compound  space group  case  theory  remark  result
clean W(110)  -  surface W atom (bonded to 10 W, and to C and W of the adsorbate; level with the adsorbate-free surface's top heavy atom; one of 2 alike) beside the adsorbed product of the step W(CO)6 → W(CO)5* + CO*, surface concentration Γ = 0.88 nm⁻²  PBEsol ΔSCF on r²SCAN+rVV10 geometries  its lab check passed, but had no case like this; the product may have lower forms  W 4f7/2 BE (vs. E_F, one-point calibration to experiment) 31.18 eV; W 4f7/2 core-level shift with respect to the substrate line -0.21 eV
Si2N2O with an amorphous structure  -  reaction Si-N + NH3 → Si-NH2 + H-N of one molecule with one Si-N bond, attack at the Si of one SiN4 unit, 1.75 Å bond taken as typical, leaving N shared by 3 Si at 90° and 151° to this bond  r²SCAN+rVV10  this method missed its lab check on reaction energies; a learned potential made the glass  reaction free energy (25 °C, 1 bar of each gas) 2.73 eV; reaction free energy (400 °C, 1 bar of each gas) 3.39 eV; reaction free energy (900 °C, 1 bar of each gas) 4.25 eV
low quartz (silica)  -  (C_Si–C_Si) defect complex, charge +1, C1 symmetry, local vibrational mode: the 5th highest of 5, mostly of atoms other than the defect's C and C  DFT (r2SCAN)  may lie within the host's longitudinal optical band  normalized kinetic energy distribution (KED) weight in the mode for a neighboring O atom 1.29 Å away from the defect's C 0.30; normalized kinetic energy distribution (KED) weight in the mode for a neighboring O atom 1.27 Å away from the defect's C 0.28; normalized kinetic energy distribution (KED) weight in the mode for a neighboring O atom 1.28 Å away from the defect's C 0.28; fractional contribution to the mode's kinetic energy from the defect carbon atom whose nearest oxygen neighbour is further away 0.02
low-density non-crystalline InGaZnO4 (mass density 5.24 g/cm³)  -  O atom (bonded to 2 In and 2 Zn; 3.92 Å from the defect) at an O vacancy (charge +2; the missing O was bonded to 1 In, 2 Ga and 1 Zn; nearest metals Ga at 1.9 Å, Ga at 2.0 Å, Zn at 2.1 Å, In at 2.5 Å and Zn at 3.7 Å)  DFT (r2SCAN)  such values missed their lab check; a learned potential made the glass; includes a lasting rearrangement of the glass  oxygen-17 quadrupolar coupling C_Q -2.24 MHz; EFG asymmetry parameter η 0.76
SiHF(a) → SiH(a) + F(a) on Si-terminated C54-TiSi2(111) with 17.6 atoms/nm² of predeposited Si  -  surface cell area 1.36 nm²  rev-vdW-DF2  this method missed its lab check on clean surfaces' barriers; the surface itself rearranges; the layer rearranges into a lower form than its reference; an adsorbed state may be short-lived; the layer has a lower arrangement that the search missed; the search may have missed a lower arrangement of the layer  reverse activation barrier from the separately adsorbed products 1.10 eV
O interstitial in amorphous In-Ga-Zn-O (In:Ga:Zn = 3:2:1)  -  peroxide dumbbell when relaxed at charge 0, O–In bonds of 2.12/2.18 Å at one end and 2.19/2.25 Å at the other, ε_F at CBM, vs. ½O2  HISS  a learned potential made the glass; not checked against measurements, and a related check on crystals missed; one site in one model  formation energy of the defect in the 0 charge state 0.49 eV; formation energy of the defect in the -2 charge state -1.59 eV
wurtzite gallium nitride  P63mc  Cr_Ga, charge +1, spin 1, about C3v symmetry, nucleus: Cr with 4 N at 1.87 to 1.88 Å, part of the defect and with the most spin  r²SCAN on HSE06 geometries  transition-metal guests' couplings missed their lab check; the orbital term is left out, and may be large; in a test radical the isotropic part was over 25% off the all-electron value  b(⁵³Cr) (hyperfine convention A∥ = a_iso + 2b) -1.01 MHz
RhH(CO)2* on Al/Rh-terminated RhAl(110)  -  -  rev-vdW-DF2  -  d_Rh–H of the adsorbed species 1.81 Å
hydroxylated m-HfO2(-111) slab with 2.3 singly coordinated and 2.3 bridge-bonded OH groups per nm² of surface  -  C atom (in C12H14Hf; bonded to H, 2 C and Hf; one of 8 alike) of the adsorbed product of the step O-H* + O-Hf(MeCp)2(OMe)* → (O)2Hf(MeCp)2* + MeOH (earlier: Hf(MeCp)2Me(OMe) binds at O-H and loses Me as CH4), surface concentration Γ = 0.76 nm⁻²  r²SCAN+rVV10  the product may have lower forms  C-H bond distance 1.08 Å; minimum C–C bond length 1.41 Å; C-C bond length (max) 1.42 Å; C-Hf bond distance 2.53 Å; vertical distance above the highest heavy atom of the adsorbate-free surface 1.6 Å
F⁻ + Ir(CO)⁺ ion-pair channel of gas-phase IrF(CO) under electron impact  -  -  ωB97M-V//ωB97X-D3(BJ)  not checked against measurements  thermochemical reaction threshold ΔE(0 K) 9.32 eV
polar orthorhombic ZrO2 (space group Pca2_1) with 3.12% of the cations replaced by Ta and 1.56% of the anions replaced by N  -  no applied stress, one quasirandom Zr31TaO63N supercell, single-domain homogeneous reversal, Pbcm-mediated, O crossing from one side of the cation planes to the other  r²SCAN+rVV10  -  mean anion displacement relative to the cations 0.693 Å; anion effective charge Z_eff averaged over its displacement -2.02 e
gaseous CHFI2  -  name: fluorodiiodomethane  ωB97M-V//ωB97X-D3(BJ)  -  ionization energy without geometry relaxation 9.49 eV
gas-phase SnCl3⁺ production via e⁻ + SnCl3(NH2) → SnCl3⁺ + NH2 + 2e⁻  -  -  ωB97M-V//ωB97X-D3(BJ)  not checked against measurements  thermochemical reaction threshold ΔE(0 K) 11.70 eV
cleavage of the W–O bond by aqueous OH⁻ in the WO2(OH)-OWO2OH cluster model of WO3  -  extra explicit H2O: 4, etchant: 1 mol/L, reaction type: hydrolysis  LC-ωPBE-D3(BJ)/SMD//B3LYP-D4  this method missed its lab check; the change with temperature is unreliable; the metal has fewer neighbors than in many solids, so may react far more easily than its film; the metal may hold too few waters; ωB97M-V's barriers on metals are below measured ones; forms with a further bridge, which can be much lower, were left out  log10 of the Eyring rate constant per bond (s⁻¹) at 80 °C and 1 M etchant 5.1
the reaction Ni(tmeda)Cl2* → Ni(tmeda)Cl* + Cl* on Ni/Si-terminated NiSi(111)  -  tmeda: tetramethylethylenediamine  RPBE//rev-vdW-DF2  may be bound too weakly, as this method favours another spin; it probably has a faster way to split; further bonds break past the saddle  activation energy from the adsorbed reactant 0.06 eV; E_a,app (from the gas-phase reactant) -0.44 eV
the gas-phase dissociative electron attachment e⁻ + PH2Ph → PHPh + H⁻  -  -  ωB97M-V//ωB97X-D3(BJ)  not checked against measurements  thermochemical reaction threshold ΔE(0 K) 2.50 eV